Relaxed structures from a DFT study of interstitial H near the interface of SiO2 on Si0.5Ge0.5(001) strained to Si

They can include metastable forms and reference structures, such as a clean host or a free molecule. Learned potentials proposed many of the starting structures, and made any amorphous part.

A periodic cell (Ge44H7O69Si89, net moment 1 μB), relaxed in r2SCAN:
209
Lattice="10.8886 0 0 0 10.8886 0 0.5626 0.159 30.5215" pbc="T T T"
O 2.858 8.167 0.11
O 8.372 2.669 0.242
Si 1.69 7.103 0.611
Si 3.927 9.323 0.633
Si 1.33 1.269 0.724
Si 4.402 4.14 0.661
Si 7.287 1.549 0.796
Si 7.5 7.367 0.784
Si 9.135 9.109 0.768
Si 9.429 3.786 0.857
Si 2.793 5.397 1.867
Si 8.305 5.5 2.003
Ge 0.135 8.245 1.981
Ge 5.612 8.245 1.951
Si 2.808 10.883 2.004
Ge 5.721 2.8 2.075
Si 8.28 10.821 2.134
Ge 0.097 2.643 2.183
Ge 4.198 6.771 3.311
Ge 4.209 1.389 3.374
Si 1.532 4.087 3.399
Ge 9.706 6.797 3.438
Si 1.492 9.562 3.44
Si 7.026 4.168 3.486
Si 6.877 9.558 3.495
Ge 9.613 1.274 3.575
Si 2.871 8.181 4.744
Si 2.881 2.773 4.791
Ge 5.553 5.437 4.837
Si 8.299 8.2 4.793
Si 8.316 2.777 4.864
Ge 0.167 5.394 4.856
Ge 0.144 10.813 4.936
Ge 5.528 10.896 4.881
Ge 1.55 1.387 6.232
Si 4.189 4.086 6.241
Ge 1.569 6.818 6.218
Ge 6.978 6.829 6.229
Si 4.148 9.507 6.226
Ge 6.963 1.398 6.255
Si 9.66 4.067 6.269
Si 9.604 9.486 6.274
Si 2.863 5.419 7.641
Si 8.293 5.405 7.619
Ge 0.144 8.174 7.639
Ge 5.573 8.215 7.634
Si 2.834 10.849 7.628
Si 8.282 10.862 7.642
Ge 0.156 2.746 7.669
Ge 5.578 2.778 7.657
Ge 4.174 1.357 9.015
Ge 9.64 6.769 9.029
Si 1.507 9.528 9.048
Ge 9.626 1.349 9.064
Si 1.546 4.081 9.056
Si 6.982 4.095 9.059
Ge 4.197 6.809 9.059
Si 6.946 9.547 9.053
Si 2.882 2.745 10.445
Ge 11.027 5.381 10.449
Si 2.85 8.211 10.448
Si 8.294 8.172 10.391
Ge 5.546 10.886 10.443
Si 8.301 2.758 10.468
Ge 5.597 5.414 10.469
Ge 11.017 10.839 10.476
Ge 1.54 6.775 11.839
Si 9.589 9.476 11.817
Ge 1.556 1.356 11.853
Ge 6.914 1.398 11.867
Si 4.217 4.067 11.866
Si 9.658 4.066 11.882
Ge 7.004 6.812 11.865
Si 4.161 9.571 11.853
Si 2.902 5.405 13.249
Ge 10.955 8.111 13.2
Ge 5.58 8.246 13.194
Si 8.215 10.801 13.17
Ge 11.066 2.732 13.263
Si 8.335 5.411 13.282
Si 2.857 10.884 13.319
Ge 5.559 2.788 13.365
Ge 9.599 1.246 14.499
Si 1.447 9.438 14.547
Ge 4.258 6.848 14.616
Si 1.587 4.079 14.659
Si 7.018 4.138 14.735
Si 6.907 9.54 14.668
Ge 4.165 1.396 14.819
Ge 9.641 6.774 14.756
Si 10.928 10.714 15.853
Si 8.368 2.652 15.966
Si 2.786 8.16 15.958
Ge 11.123 5.387 16.106
Ge 5.807 5.694 16.104
Si 8.271 8.242 16.067
Si 3.025 2.998 16.213
Ge 5.611 10.887 16.177
O 1.087 0.87 16.567
Si 10.077 3.595 17.247
Si 3.967 9.589 17.343
Si 7.31 1.161 17.421
Si 4.225 4.606 17.359
Si 1.826 6.584 17.406
Si 9.432 9.756 17.367
Si 0.814 1.993 17.698
O 2.305 2.644 17.711
Ge 6.949 7.164 17.739
O 3.067 5.64 17.932
O 8.408 10.93 17.936
H 3.071 10.521 18.088
H 9.659 3.962 18.615
O 6.804 2 18.744
O 5.004 3.977 18.659
O 1.128 7.225 18.745
O 9.989 8.969 18.711
Si 5.335 8.512 18.841
O 0.374 1.186 19.042
Si 6.321 3.404 19.38
Si 10.636 7.673 19.442
O 7.546 4.473 19.452
O 9.611 6.403 19.456
Si 8.023 6.032 19.616
O 5.938 9.806 19.698
O 4.768 7.494 20.024
Si 10.979 1.21 20.614
O 5.858 3.109 20.902
O 9.382 1.174 20.98
O 10.986 8.132 20.966
O 0.736 2.561 21.195
O 7.783 6.349 21.228
Si 5.666 10.357 21.186
O 4.687 0.751 21.296
O 0.736 10.751 21.26
Si 4.584 7.641 21.621
O 3.312 2.92 21.697
Si 4.777 2.291 21.755
O 7.078 10.84 21.786
O 1.634 4.934 21.915
Si 10.96 9.43 21.922
O 3.062 7.25 22.005
O 4.972 9.163 22.046
Si 8.606 0.277 22.08
Si 1.8 3.318 22.125
O 9.41 9.784 22.29
O 5.538 6.638 22.462
Si 7.058 6.148 22.649
Si 2.363 6.051 22.825
O 7.056 4.573 23.154
O 5.396 2.421 23.288
O 0.842 9.125 23.303
O 8.592 1.128 23.479
O 1.45 2.851 23.633
O 3.515 5.228 23.626
O 7.725 6.99 23.862
O 1.382 6.65 23.955
Si 6.193 3.571 24.052
H 1.89 3.272 24.379
Si 0.708 8.024 24.473
O 10.057 7.7 24.764
Si 8.178 1.134 25.004
O 7.262 2.649 25.111
O 5.349 4.345 25.167
Si 3.922 5.139 25.173
Si 8.604 7.218 25.201
O 7.225 10.809 25.434
O 2.758 4.24 25.845
O 4.094 6.59 25.827
O 1.386 8.572 25.812
H 7.446 3.119 25.947
O 9.411 1.441 25.961
O 8.686 5.8 26.007
O 8.002 8.384 26.163
O 5.472 8.838 26.23
H 2.838 10.574 26.343
Si 6.914 9.544 26.46
O 0.788 2.74 26.723
Si 4.577 7.669 26.943
Si 2.159 9.424 26.952
Si 10.195 2.239 27.158
Si 2.098 3.583 27.174
O 9.269 3.574 27.376
Si 9.004 5.197 27.488
O 3.28 8.4 27.57
O 3.212 2.616 27.813
O 5.397 4.148 27.909
O 6.972 10.189 27.936
O 5.461 6.835 28.017
O 1.098 9.967 28.042
O 10.285 5.981 28.092
O 5.465 1.461 28.222
O 1.734 4.775 28.179
O 10.334 1.169 28.348
O 7.666 5.38 28.36
Si 4.651 2.826 28.529
Si 6.075 5.46 28.633
Si 6.194 0.236 29.027
Si 0.624 5.536 29.084
Si 11.035 10.765 29.09
O 9.931 9.753 29.696
O 1.387 6.757 29.798
O 5.106 10.217 29.8
H 7.756 7.303 29.87
O 7.269 0.927 29.991
O 4.486 3.134 30.098
O 10.862 4.473 30.087
O 5.774 5.387 30.215
H 2.47 2.341 30.256
O 0.985 0.386 30.351

A periodic cell (Ge44H7O69Si89, charge -1), relaxed in r2SCAN:
209
Lattice="10.8886 0 0 0 10.8886 0 0.5626 0.159 30.5215" pbc="T T T"
O 8.414 2.664 0.227
O 2.886 8.169 0.155
Si 1.334 1.232 0.637
Si 4.49 4.158 0.598
Si 1.695 7.113 0.597
Si 3.962 9.327 0.631
Si 7.338 1.521 0.736
Si 9.488 3.79 0.779
Si 7.535 7.361 0.776
Si 9.179 9.104 0.769
Si 2.85 5.403 1.822
Ge 5.65 8.242 1.948
Ge 5.764 2.782 2.031
Si 8.346 5.488 1.974
Ge 0.172 8.246 2.003
Si 2.813 10.883 1.984
Ge 0.149 2.644 2.124
Si 8.325 10.83 2.129
Ge 4.235 1.391 3.336
Ge 4.226 6.772 3.293
Si 1.573 4.092 3.355
Ge 9.73 6.788 3.426
Si 1.519 9.573 3.447
Ge 9.669 1.292 3.542
Si 7.053 4.157 3.455
Si 6.907 9.568 3.484
Si 2.904 8.183 4.742
Si 2.912 2.776 4.769
Si 8.355 2.775 4.846
Ge 0.203 5.393 4.833
Ge 5.58 5.436 4.812
Si 8.326 8.196 4.791
Ge 0.169 10.831 4.934
Ge 5.545 10.907 4.862
Ge 1.574 1.402 6.224
Ge 6.983 1.406 6.233
Si 4.213 4.095 6.224
Ge 1.586 6.823 6.205
Ge 6.988 6.83 6.216
Si 4.176 9.52 6.22
Si 9.691 4.079 6.253
Si 9.629 9.498 6.266
Ge 5.602 2.784 7.646
Si 2.884 5.431 7.635
Si 8.318 5.418 7.614
Ge 0.164 8.179 7.634
Ge 5.594 8.22 7.633
Si 2.856 10.865 7.627
Si 8.3 10.875 7.638
Ge 0.178 2.755 7.668
Ge 4.196 1.373 9.014
Ge 9.659 6.782 9.03
Si 1.52 9.54 9.044
Ge 9.643 1.361 9.062
Si 1.559 4.097 9.056
Si 6.995 4.107 9.055
Ge 4.212 6.82 9.058
Si 6.96 9.561 9.054
Si 2.896 2.758 10.447
Si 8.309 8.183 10.398
Ge 5.559 10.903 10.45
Si 8.309 2.765 10.472
Ge 5.61 5.428 10.47
Ge 11.039 5.397 10.456
Si 2.859 8.219 10.452
Ge 11.03 10.854 10.476
Si 9.601 9.497 11.823
Ge 1.563 1.372 11.855
Ge 6.915 1.416 11.882
Si 4.224 4.087 11.871
Si 9.663 4.081 11.883
Ge 1.539 6.796 11.853
Ge 7.007 6.83 11.869
Si 4.17 9.587 11.857
Ge 10.96 8.135 13.222
Ge 5.58 8.258 13.201
Si 8.222 10.818 13.182
Ge 11.066 2.741 13.265
Si 2.907 5.425 13.262
Si 8.337 5.427 13.288
Si 2.862 10.902 13.327
Ge 5.553 2.805 13.382
Ge 9.603 1.265 14.514
Ge 4.256 6.871 14.632
Si 1.457 9.464 14.573
Si 1.583 4.087 14.66
Si 7.009 4.163 14.746
Si 6.907 9.55 14.674
Ge 4.157 1.409 14.838
Ge 9.632 6.795 14.763
Si 10.92 10.728 15.878
Si 8.363 2.675 15.971
Si 2.799 8.188 15.992
Ge 11.122 5.404 16.091
Ge 5.794 5.719 16.121
Si 8.24 8.234 16.088
Si 2.984 2.993 16.246
Ge 5.608 10.896 16.18
O 1.047 0.875 16.638
Si 10.065 3.633 17.244
Si 7.306 1.173 17.422
Si 4.21 4.606 17.357
Si 1.813 6.595 17.411
Si 3.982 9.619 17.387
Si 9.418 9.747 17.371
O 2.256 2.66 17.738
Si 0.756 2.011 17.761
Ge 6.921 7.183 17.786
O 3.054 5.645 17.916
O 8.399 10.932 17.909
H 3.063 10.583 18.054
O 5.012 3.971 18.619
H 9.646 4.046 18.593
O 6.798 2.005 18.728
O 1.088 7.206 18.733
O 9.983 8.961 18.694
Si 5.343 8.573 18.927
O 11.102 1.248 19.081
Si 6.32 3.41 19.379
O 7.552 4.471 19.38
O 9.572 6.431 19.501
Si 10.621 7.681 19.472
Si 7.992 6.024 19.661
O 5.981 9.847 19.762
O 4.742 7.551 20.066
Si 10.862 1.276 20.688
O 5.845 3.144 20.879
O 11.033 8.169 20.953
O 9.299 1.227 21.15
O 4.646 0.827 21.204
O 0.632 2.654 21.169
O 7.67 6.29 21.233
Si 5.64 10.445 21.245
O 0.671 10.809 21.256
O 3.216 3.01 21.365
Si 4.661 2.38 21.674
Si 4.531 7.716 21.676
O 1.566 5.001 21.896
Si 10.923 9.469 21.92
O 7.017 10.922 21.913
Si 1.781 3.383 22.035
O 3.009 7.297 22.011
O 4.875 9.259 22.051
O 9.341 9.723 22.176
Si 8.57 0.262 22.26
O 5.501 6.754 22.52
Si 6.975 6.122 22.702
Si 2.29 6.103 22.837
O 5.053 2.569 23.221
O 6.859 4.579 23.179
O 0.813 9.204 23.298
O 1.616 2.807 23.524
O 3.421 5.271 23.637
O 8.696 0.86 23.741
O 7.771 6.974 23.815
O 1.276 6.717 23.92
Si 6.068 3.485 24.098
H 1.909 3.254 24.326
Si 0.677 8.11 24.484
O 10.022 7.87 24.799
O 7.05 2.499 24.866
Si 7.86 1.12 25.127
O 5.197 4.277 25.205
Si 3.806 5.079 25.19
Si 8.597 7.253 25.185
O 6.851 10.723 25.325
H 10.753 1.86 25.569
O 2.58 4.241 25.84
O 1.457 8.607 25.788
O 3.998 6.502 25.899
O 8.77 5.85 25.963
O 7.887 8.368 26.116
O 5.347 8.739 26.239
O 8.728 1.254 26.434
Si 6.769 9.507 26.388
H 2.923 10.517 26.539
Si 10.168 2.107 26.911
Si 4.537 7.557 26.991
Si 2.196 9.342 27.032
O 9.304 3.545 27.221
Si 2.135 3.657 27.31
O 0.78 2.902 27.354
Si 9.112 5.117 27.377
O 3.248 8.261 27.674
O 3.369 2.711 27.758
O 5.626 4.107 27.938
O 6.899 10.081 27.906
O 10.436 5.892 27.987
O 5.507 6.773 28.037
O 10.371 1.013 28.192
O 1.128 9.784 28.151
O 5.516 1.433 28.259
O 2.056 4.94 28.325
O 7.84 5.45 28.358
Si 4.779 2.844 28.492
Si 6.252 5.446 28.608
Si 6.243 0.19 28.986
Si 0.734 5.548 29.035
Si 11.02 10.722 29.022
O 9.929 9.717 29.722
O 5.144 10.224 29.837
O 1.313 6.832 29.853
H 7.803 7.33 29.862
O 7.337 0.828 29.991
O 4.547 3.158 30.076
O 10.964 4.505 30.085
H 2.545 2.268 30.183
O 5.94 5.377 30.219
O 0.937 0.361 30.344

A periodic cell (Ge44H7O69Si89, charge -1), relaxed in r2SCAN:
209
Lattice="10.8886 0 0 0 10.8886 0 0.5626 0.159 30.5215" pbc="T T T"
O 2.872 8.171 0.149
O 8.376 2.684 0.267
Si 4.376 4.175 0.598
Si 1.693 7.098 0.58
Si 3.951 9.33 0.626
Si 1.353 1.19 0.718
Si 7.28 1.547 0.744
Si 9.144 9.113 0.741
Si 7.516 7.346 0.755
Si 9.455 3.784 0.853
Si 2.793 5.404 1.868
Ge 5.632 8.222 1.935
Ge 5.711 2.816 2.016
Si 8.319 5.496 2.007
Ge 0.14 8.238 1.964
Si 2.848 10.873 2.035
Si 8.274 10.826 2.111
Ge 0.12 2.609 2.16
Ge 4.209 6.764 3.302
Ge 4.243 1.399 3.366
Si 1.536 4.072 3.385
Ge 9.724 6.792 3.431
Si 1.497 9.549 3.435
Si 7.014 4.155 3.464
Si 6.886 9.547 3.48
Ge 9.626 1.258 3.553
Si 2.882 8.169 4.745
Si 2.895 2.764 4.788
Si 8.323 2.76 4.846
Ge 0.177 5.385 4.847
Ge 5.555 5.429 4.829
Si 8.313 8.188 4.795
Ge 0.147 10.803 4.931
Ge 5.546 10.895 4.872
Ge 1.554 1.377 6.223
Ge 6.976 1.387 6.249
Si 4.198 4.08 6.239
Ge 1.576 6.804 6.212
Ge 6.978 6.817 6.22
Si 4.161 9.507 6.217
Si 9.666 4.06 6.253
Si 9.617 9.478 6.276
Si 2.873 5.414 7.646
Si 8.304 5.4 7.619
Ge 0.155 8.157 7.64
Ge 5.582 8.207 7.632
Si 2.843 10.847 7.627
Si 8.296 10.858 7.649
Ge 0.162 2.736 7.664
Ge 5.591 2.764 7.655
Ge 4.186 1.349 9.016
Ge 9.654 6.757 9.032
Si 1.515 9.518 9.046
Ge 9.641 1.341 9.069
Si 1.55 4.073 9.057
Si 6.989 4.086 9.06
Ge 4.21 6.801 9.06
Si 6.953 9.54 9.056
Si 2.891 2.735 10.447
Si 8.304 8.16 10.397
Si 8.308 2.744 10.474
Ge 5.608 5.409 10.473
Ge 11.036 5.373 10.458
Si 2.859 8.199 10.453
Ge 11.029 10.831 10.477
Ge 5.555 10.883 10.452
Ge 1.544 6.77 11.85
Si 9.6 9.471 11.82
Ge 1.567 1.344 11.854
Ge 6.917 1.393 11.882
Si 4.226 4.061 11.868
Si 9.666 4.054 11.886
Ge 7.011 6.804 11.871
Si 4.174 9.56 11.859
Ge 10.961 8.107 13.214
Ge 5.591 8.234 13.203
Si 8.223 10.791 13.181
Ge 11.072 2.711 13.263
Si 2.916 5.401 13.257
Si 8.343 5.402 13.29
Si 2.869 10.875 13.326
Ge 5.562 2.784 13.382
Ge 9.609 1.234 14.509
Si 1.598 4.055 14.649
Ge 4.277 6.837 14.628
Si 1.462 9.432 14.562
Si 6.921 9.521 14.681
Ge 4.175 1.377 14.83
Si 7.022 4.138 14.752
Ge 9.643 6.766 14.762
Si 10.937 10.705 15.872
Si 8.376 2.643 15.972
Si 2.809 8.153 15.969
Ge 11.133 5.364 16.079
Ge 5.825 5.706 16.132
Si 8.265 8.211 16.093
Si 3.019 2.973 16.225
Ge 5.62 10.867 16.185
O 1.077 0.873 16.587
Si 10.083 3.597 17.245
Si 7.321 1.144 17.429
Si 4.242 4.578 17.354
Si 1.835 6.553 17.381
Si 3.983 9.58 17.369
Si 9.445 9.726 17.377
Si 0.796 1.986 17.737
O 2.293 2.639 17.714
Ge 6.954 7.169 17.807
O 3.075 5.611 17.897
O 8.416 10.902 17.91
H 3.061 10.541 18.037
O 5.034 3.947 18.623
H 9.656 4.008 18.593
O 6.82 1.988 18.727
O 1.107 7.164 18.695
O 10.012 8.927 18.69
Si 5.348 8.556 18.916
O 11.185 1.197 19.051
Si 6.335 3.382 19.397
O 7.56 4.454 19.413
O 9.599 6.398 19.5
Si 10.655 7.641 19.456
Si 8.021 5.999 19.7
O 5.924 9.864 19.737
O 4.783 7.515 20.052
Si 10.887 1.236 20.651
O 5.851 3.092 20.886
O 11.126 8.116 20.922
O 9.305 1.165 21.012
O 0.635 2.622 21.152
Si 5.63 10.431 21.245
O 4.618 0.799 21.277
O 7.74 6.265 21.28
O 0.689 10.778 21.25
O 3.224 2.999 21.361
Si 4.662 2.366 21.712
Si 4.573 7.669 21.665
O 7.022 10.926 21.847
O 1.571 4.986 21.886
Si 10.914 9.423 21.862
Si 1.78 3.363 22.014
O 3.039 7.277 21.981
O 9.31 9.625 21.957
Si 8.594 0.191 22.14
O 4.925 9.206 22.052
O 5.527 6.676 22.492
Si 7.003 6.059 22.73
Si 2.311 6.092 22.812
O 6.934 4.504 23.172
O 5.04 2.608 23.252
O 0.71 9.181 23.293
O 1.615 2.798 23.511
O 8.855 0.706 23.605
O 3.449 5.268 23.608
O 1.326 6.723 23.912
O 7.709 6.917 23.904
Si 6.12 3.452 24.14
H 2.005 3.251 24.264
Si 0.635 8.074 24.466
H 9.2 2.683 24.695
O 10.011 7.712 24.796
Si 8.348 1.45 25.006
O 6.962 2.401 24.972
O 5.292 4.385 25.186
Si 3.893 5.163 25.151
Si 8.567 7.206 25.252
O 7.325 10.871 25.419
O 2.697 4.274 25.813
O 4.043 6.632 25.797
O 1.363 8.625 25.784
O 8.72 5.797 26.063
O 5.479 8.893 26.146
O 7.944 8.351 26.203
H 2.792 10.647 26.314
O 9.267 1.192 26.412
Si 6.947 9.653 26.351
O 0.754 2.679 26.665
Si 4.598 7.736 26.857
Si 2.16 9.467 26.912
Si 2.022 3.571 27.101
Si 10.181 2.198 27.253
Si 8.986 5.172 27.527
O 3.303 8.468 27.523
O 9.398 3.604 27.576
O 3.145 2.641 27.803
O 5.302 4.193 27.919
O 6.899 10.162 27.924
O 5.446 6.88 27.97
O 1.633 4.761 28.12
O 1.126 9.965 28.066
O 10.194 6.043 28.224
O 5.398 1.488 28.277
O 7.621 5.359 28.382
Si 4.582 2.857 28.499
O 10.561 1.31 28.589
Si 6.03 5.496 28.574
Si 6.183 0.246 28.971
Si 0.599 5.547 29.064
Si 11.102 10.77 29.127
O 9.943 9.771 29.699
O 1.429 6.749 29.774
O 5.115 10.259 29.845
H 7.774 7.265 29.851
O 7.275 0.921 29.963
O 4.398 3.176 30.09
H 2.442 2.218 30.189
O 10.945 4.515 30.176
O 5.72 5.444 30.184
O 1.063 0.173 30.484

A periodic cell (Ge44H7O69Si89, charge -1), relaxed in r2SCAN:
209
Lattice="10.8886 0 0 0 10.8886 0 0.5626 0.159 30.5215" pbc="T T T"
O 2.875 8.161 0.14
O 8.372 2.674 0.282
Si 4.399 4.135 0.594
Si 1.702 7.08 0.57
Si 3.949 9.324 0.614
Si 1.319 1.244 0.686
Si 9.149 9.103 0.739
Si 7.287 1.538 0.784
Si 7.506 7.351 0.767
Si 9.42 3.801 0.876
Si 2.809 5.387 1.851
Ge 5.625 8.233 1.944
Ge 5.709 2.798 2.043
Si 8.288 5.501 2.031
Ge 0.145 8.22 1.955
Si 2.813 10.882 1.989
Si 8.293 10.816 2.125
Ge 0.11 2.636 2.166
Ge 4.208 6.759 3.298
Ge 4.217 1.384 3.357
Si 1.541 4.082 3.387
Ge 9.717 6.793 3.435
Si 1.494 9.55 3.418
Si 6.999 4.154 3.486
Si 6.887 9.551 3.488
Ge 9.633 1.266 3.559
Si 2.88 8.173 4.735
Si 2.889 2.763 4.788
Ge 0.178 5.392 4.85
Ge 5.546 5.434 4.842
Si 8.312 8.191 4.801
Si 8.322 2.761 4.854
Ge 0.153 10.804 4.928
Ge 5.535 10.896 4.869
Ge 1.554 1.379 6.226
Ge 6.967 1.391 6.25
Si 4.19 4.08 6.245
Ge 1.574 6.815 6.213
Ge 6.977 6.821 6.226
Si 4.159 9.506 6.216
Si 9.668 4.064 6.257
Si 9.617 9.485 6.277
Si 2.869 5.421 7.648
Si 8.305 5.404 7.622
Ge 0.154 8.166 7.644
Ge 5.58 8.211 7.636
Si 2.845 10.849 7.628
Si 8.293 10.864 7.649
Ge 0.163 2.739 7.667
Ge 5.588 2.771 7.66
Ge 4.186 1.353 9.019
Ge 9.654 6.762 9.035
Ge 9.639 1.346 9.071
Si 1.549 4.079 9.06
Si 6.989 4.093 9.064
Ge 4.209 6.805 9.064
Si 1.516 9.525 9.05
Si 6.953 9.546 9.057
Si 8.305 8.166 10.399
Si 2.892 2.742 10.45
Si 8.31 2.752 10.477
Ge 5.609 5.416 10.478
Ge 11.036 5.379 10.462
Si 2.859 8.206 10.457
Ge 11.03 10.839 10.482
Ge 5.557 10.889 10.454
Si 9.601 9.476 11.823
Ge 1.567 1.355 11.86
Ge 6.919 1.401 11.882
Si 4.227 4.067 11.873
Si 9.667 4.062 11.892
Ge 1.545 6.777 11.853
Ge 7.013 6.812 11.876
Si 4.175 9.567 11.863
Ge 10.963 8.112 13.219
Ge 5.592 8.242 13.209
Si 8.224 10.801 13.179
Ge 11.074 2.723 13.274
Si 2.915 5.408 13.261
Si 8.347 5.412 13.297
Si 2.871 10.885 13.328
Ge 5.569 2.792 13.382
Ge 9.608 1.241 14.511
Ge 4.278 6.842 14.632
Si 1.464 9.439 14.562
Si 1.598 4.071 14.663
Si 6.923 9.534 14.681
Ge 4.179 1.39 14.83
Si 7.029 4.144 14.756
Ge 9.649 6.772 14.774
Si 10.943 10.719 15.872
Si 8.388 2.655 15.979
Si 2.811 8.161 15.969
Ge 11.134 5.374 16.106
Ge 5.826 5.707 16.132
Si 8.273 8.231 16.092
Si 3.028 2.986 16.228
Ge 5.624 10.882 16.185
O 1.089 0.898 16.558
Si 10.097 3.591 17.268
Si 7.323 1.161 17.433
Si 4.244 4.59 17.368
Si 1.839 6.575 17.402
Si 3.985 9.593 17.363
Si 9.452 9.746 17.384
Si 0.821 1.979 17.745
O 2.313 2.638 17.714
Ge 6.958 7.175 17.79
O 3.08 5.629 17.903
O 8.417 10.919 17.912
H 3.062 10.549 18.034
O 5.036 3.96 18.634
H 9.656 3.996 18.611
O 6.82 2.002 18.73
O 1.126 7.214 18.713
O 10.007 8.947 18.7
Si 5.346 8.547 18.899
O 11.229 1.146 19.037
Si 6.337 3.396 19.408
O 7.564 4.47 19.405
O 9.616 6.403 19.457
Si 10.656 7.66 19.463
Si 8.04 6.011 19.671
O 5.957 9.841 19.716
O 4.757 7.518 20.03
Si 10.984 1.237 20.65
O 5.883 3.112 20.904
O 11.059 8.127 20.949
O 9.38 1.155 20.989
O 0.742 2.606 21.115
Si 5.665 10.407 21.223
O 0.747 10.753 21.249
O 4.696 0.796 21.262
O 7.782 6.305 21.253
O 3.291 2.982 21.493
Si 4.556 7.664 21.647
Si 4.719 2.35 21.753
O 7.084 10.85 21.826
O 1.621 4.931 21.898
Si 10.976 9.432 21.912
O 3.042 7.248 21.99
O 4.931 9.201 22.03
Si 8.633 0.247 22.114
Si 1.807 3.28 22.201
O 9.398 9.709 22.174
O 5.559 6.699 22.452
Si 7.034 6.11 22.692
Si 2.353 6.014 22.818
O 6.988 4.561 23.165
O 5.28 2.48 23.271
O 0.828 9.133 23.303
O 8.744 0.98 23.539
O 3.563 5.277 23.597
O 1.641 2.826 23.661
O 7.732 6.974 23.873
O 1.397 6.664 23.953
Si 6.217 3.486 24.121
H 10.534 3.681 24.175
H 9.863 3.997 24.308
Si 0.71 8.019 24.465
O 10.06 7.706 24.77
Si 8.134 1.231 25.001
O 7.251 2.584 24.982
Si 3.952 5.146 25.138
O 5.335 4.314 25.192
Si 8.612 7.213 25.208
O 7.233 10.825 25.438
O 4.198 6.631 25.75
O 1.378 8.583 25.812
O 2.768 4.431 25.943
O 9.369 1.424 26.025
O 8.705 5.814 26.037
O 8.001 8.377 26.172
O 5.485 8.888 26.252
Si 6.944 9.577 26.43
H 2.851 10.576 26.368
O 0.817 2.676 26.679
Si 4.613 7.674 26.898
Si 2.181 9.406 26.941
Si 10.216 2.232 27.126
Si 2.091 3.568 27.091
O 9.4 3.597 27.497
Si 9.023 5.178 27.488
O 3.298 8.371 27.554
O 3.222 2.606 27.752
O 5.401 4.152 27.922
O 7.006 10.178 27.948
O 5.479 6.844 28.013
O 10.273 6.018 28.134
O 1.143 9.922 28.087
O 1.67 4.641 28.237
O 5.462 1.455 28.252
O 10.393 1.175 28.367
O 7.69 5.37 28.39
Si 4.639 2.829 28.475
Si 6.094 5.462 28.594
Si 6.216 0.229 28.996
Si 0.62 5.519 29.062
Si 11.052 10.754 29.064
O 9.931 9.742 29.688
O 1.44 6.735 29.762
O 5.136 10.211 29.81
H 7.771 7.272 29.861
O 7.278 0.901 30.009
O 4.448 3.134 30.069
H 2.45 2.294 30.197
O 10.859 4.57 30.187
O 5.781 5.394 30.201
O 0.961 0.319 30.4
